Computed values

Task: estimate the r2SCAN+rVV10 result for TaMo<sub>11</sub>Ir<sub>4</sub> in Immm (two solute atoms near each other).
Answer: N(E) within ~0.4 eV of E<sub>F</sub> 0.996 states/eV per atom

Task: estimate the optB88-vdW result for copper-site manganese (MnCu) (site 1 of 3) in AuCu<sub>6</sub>Sn<sub>5</sub> in P-6m2 (substitution level 1/18).
Answer: N(E) within ~0.4 eV of E<sub>F</sub> 0.389 states/eV per atom, DOS spin polarization near E<sub>F</sub> -7.27 %, total magnetic moment per cell 3.179 μB and highest spin magnetic moment among all atomic sites 3.203 μB